At the r²SCAN+rVV10 level, non-polar orthorhombic (Pbcn) Hf0.5Zr0.5O2 with Al on 3.12% of the cation sites and H on 1.56% of the anion sites (stress-free, one quasi-random Zr16Hf15AlO63H cell) shows an O effective coordination number of 2.9, a mean bond length at O sites of 2.079 Å, a H effective coordination number of 2.7 and a mean bond length at H sites of 2.208 Å. At the r²SCAN+rVV10 level, Mg-substituted polar orthorhombic Hf0.5Zr0.5O2 with Mg on 3.12% of cation sites and 1.56% of the O sites vacant to compensate it (in-plane lattice fixed to the polar phase's (001) plane at +3% biaxial strain, most stable orientation of this phase, one Zr16Hf15MgO63 special quasirandom structure) shows an O effective coordination number of 3.3 and a mean bond length at O sites of 2.143 Å. At the r²SCAN+rVV10 level, non-polar orthorhombic Hf0.75Zr0.25O2 (space group Pbcn) doped with 6.25 cat.% La and charge-balanced by oxygen vacancies on 1.56% of oxygen sites (fully relaxed Hf23Zr7La2O63 supercell, one special quasi-random structure) shows an O effective coordination number of 2.8 and a mean bond length at O sites of 2.090 Å. At the r²SCAN+rVV10 level, Li-doped tetragonal (P42/nmc) Hf0.5Zr0.5O2 with Li on 6.25% of cation sites and compensating vacancies on 4.69% of O sites (fully relaxed Hf15Zr15Li2O61 supercell, one special quasi-random structure) (remark: the tetragonal cell is distorted, and is tetragonal only on average; nearer to cubic than to tetragonal) shows an O effective coordination number of 3.5 and a mean bond length at O sites of 2.137 Å. According to r²SCAN+rVV10, antipolar orthorhombic (Pbca) Hf0.5Zr0.5O2 with Ga on 12.5% of the cation sites and compensating vacancies on 3.12% of the O sites (clamped to the polar phase's (001) plane at 0% biaxial strain, in its own lowest orientation, one quasi-random Hf14Zr14Ga4O62 cell) has an O effective coordination number of 3.3 and a mean bond length at O sites of 2.116 Å. According to r²SCAN+rVV10, Zn0.67Mg0.33O:Sr (16.7 cat%), layered hexagonal structure with the layers fixed flat (fully relaxed Zn24Mg16Sr8O48 supercell, one special quasi-random structure) has an O effective coordination number of 4.1 and a mean bond length at O sites of 2.063 Å. At the r²SCAN+rVV10 level, Sc-substituted polar orthorhombic Hf0.25Zr0.75O2 with Sc on 12.5% of cation sites and 3.12% of the O sites vacant to compensate it (fully relaxed Zr21Hf7Sc4O62 supercell, one special quasi-random structure) shows an O effective coordination number of 3.4 and a mean bond length at O sites of 2.136 Å. According to r²SCAN+rVV10, Mg-doped monoclinic Hf0.25Zr0.75O2 (P21/c) with Mg on 3.12% of cation sites and charge-compensating vacancies on 1.56% of O sites (fully relaxed Zr24Hf7MgO63 supercell, one special quasi-random structure) has an O effective coordination number of 3.4 and a mean bond length at O sites of 2.136 Å. At the r²SCAN+rVV10 level, the nonpolar Pbcn phase of Hf0.5Zr0.5O2 with 6.25% cation-site Al and 3.12% anion-site F substitution (fully relaxed Hf15Zr15Al2O62F2 supercell, one special quasi-random structure) shows an O effective coordination number of 2.9, a mean bond length at O sites of 2.070 Å, a F effective coordination number of 2.5 and a mean bond length at F sites of 2.162 Å. According to r²SCAN+rVV10, antipolar orthorhombic (Pbca) Hf0.75Zr0.25O2 with Ti on 3.12% of the cation sites (stress-free, one quasi-random Hf23Zr8TiO64 cell) has an O effective coordination number of 3.4 and a mean bond length at O sites of 2.131 Å.